First-principles data

Formula & Space group & Theory & Surface energy σ [J m-2] \\
\hline
CaNd3Ru4O12(1 2 -1) surface & #6 & r²SCAN & 1.49 \\